Calculated properties

Task: estimate the r2SCAN+rVV10 result for antipolar Hf₀.₅Zr₀.₅O₂ (orthorhombic, Pbca, No. 61) with site occupancies of 3.12% Al (cation) and 1.56% F (anion) (fully relaxed Zr₁₆Hf₁₅AlO₆₃F supercell, one special quasi-random structure) (remark: not checked against measurements).
Answer: energy above the polar orthorhombic phase (Pca2_1) -5.4 meV per formula unit

Q: What does DFT (LDA) give for the antipolar Pbca phase of HfO₂ with Gd substituted on 12.5% of the cation sites and 3.12% of the O sites vacant for charge compensation (fully relaxed Hf₂₈Gd₄O₆₂ supercell, one special quasi-random structure) (remark: not checked against measurements)?
A: The energy above the polar orthorhombic phase (Pca2_1) is -2.3 meV per formula unit.

Q: What does DFT-PBEsol give for P42/nmc ZrO₂ with 6.25 cation% Ce layered plane by plane into adjacent cation planes normal to the polar phase's b-axis (no external stress, supercell composition Zr₃₀Ce₂O₆₄) (remark: the same calculation in r2SCAN+rVV10 missed its lab check)?
A: The energy above the polar orthorhombic phase (Pca2_1) is 15.5 meV per formula unit.

Task: estimate the DFT-PBEsol result for antipolar o-ZrO₂ (Pbca) with Ti substituted at 9.38% of the cation sites (fully relaxed Zr₂₉Ti₃O₆₄ supercell, one special quasi-random structure) (remark: not checked against measurements).
Answer: energy above the polar orthorhombic phase (Pca2_1) -5.1 meV per formula unit

Task: estimate the DFT-PBEsol result for gadolinium-doped tetragonal HfO₂ (space group P42/nmc) with Gd on 6.25% of its cation sites and compensating vacancies on 1.56% of its O sites (fully relaxed Hf₃₀Gd₂O₆₃ supercell, one special quasi-random structure) (remark: the same calculation in r2SCAN+rVV10 missed its lab check).
Answer: energy above the polar orthorhombic phase (Pca2_1) 36.6 meV per formula unit

Task: estimate the r2SCAN+rVV10 result for the antipolar Pbca phase of Hf₀.₅Zr₀.₅O₂ with Gd substituted on 12.5% of the cation sites and 3.12% of the O sites vacant for charge compensation (fully relaxed Hf₁₄Zr₁₄Gd₄O₆₂ supercell, one special quasi-random structure) (remark: not checked against measurements).
Answer: energy above the polar orthorhombic phase (Pca2_1) -1.7 meV per formula unit

Task: estimate the DFT-r2SCAN result for non-polar orthorhombic (Pbcn) HfO2 with Cd on 9.38% of the cation sites and compensating vacancies on 4.69% of the O sites (stress-free, one quasi-random Hf29Cd3O61 cell) (remark: not checked against measurements).
Answer: energy above the polar orthorhombic phase (Pca2_1) 116.2 meV per formula unit

Q: What does HSE06 on r2SCAN+rVV10 geometries give for monoclinic (P21/c) ZrO2 with Sc on 3.12% of the cation sites and F on 1.56% of the anion sites (stress-free, one quasi-random Zr31ScO63F cell) (remark: not checked against measurements)?
A: The energy above the polar orthorhombic phase (Pca2_1) is -61.9 meV per formula unit.